| Formula | Space group | Case | Theory | Volume per atom [A^3/atom] |
|---|---|---|---|---|
| Sn2NaAgI6 | R3, No. 146 | - | r2SCAN | 39.1 |
| Pt5In | P-62m | -0.8% biaxial strain in the (0001) plane | mBEEF | 15.3 |